Simulation summary

crystal; case; method; remark; result
sublimation Mg4(OiPr)4(Me)4(s) → Mg4(OiPr)4(Me)4(g); molecular crystal, space group P2/c, 2 formula units per primitive cell; r²SCAN-D4//rev-vdW-DF2; the same calculation in rev-vdW-DF2 missed its lab check on differences between like compounds; "static sublimation energy (no vibrations) 127.7 kJ/mol; sublimation enthalpy at 298 K 125.2 kJ/mol; D4 dispersion part of the static sublimation energy 77.4 kJ/mol"
the sublimation Mg2(hmds)2(C7H12N3)2(s) → Mg2(hmds)2(C7H12N3)2(g) (C7H12N3 has SMILES C1CN=C2[N-]CCCN2C1); molecular crystal, space group Pbca, 4 formula units per primitive cell, an ordered model of a disordered crystal; rev-vdW-DF2; "this method missed its lab check on differences between like compounds; this functional's sublimation energies depend on the pseudopotentials"; "static sublimation energy (no vibrations) 198.3 kJ/mol; sublimation enthalpy at 298 K (estimated as the static energy minus 2RT) 193.3 kJ/mol; energy to separate the crystal into unrelaxed molecules 206.6 kJ/mol; energy change of a free molecule on relaxing from its shape in the crystal -8.4 kJ/mol"
solid Fe2(C3H6Se2)(CO)6 (C3H6Se2 has SMILES [Se-]CCC[Se-]); molecular crystal, space group P21, 2 formula units per primitive cell, an ordered model of a disordered crystal; rev-vdW-DF2; "this method missed its lab check on differences between like compounds; this functional's sublimation energies depend on the pseudopotentials"; "static sublimation energy (no vibrations) 106.9 kJ/mol; sublimation enthalpy at 298 K 102.3 kJ/mol; energy to separate the crystal into unrelaxed molecules 108.7 kJ/mol; energy change of a free molecule on relaxing from its shape in the crystal -1.8 kJ/mol"
solid Fe(C13H12O) (C13H12O has SMILES [O-]C(CC[c-]1cccc1)=C1C=CC=C1); molecular crystal, space group P21/c, 4 formula units per primitive cell; PBE0-D4//rev-vdW-DF2; the same calculation in rev-vdW-DF2 missed its lab check on differences between like compounds; "static sublimation energy (no vibrations) 101.8 kJ/mol; sublimation enthalpy at 298 K (estimated as the static energy minus 2RT) 96.8 kJ/mol; D4 dispersion part of the static sublimation energy 95.4 kJ/mol"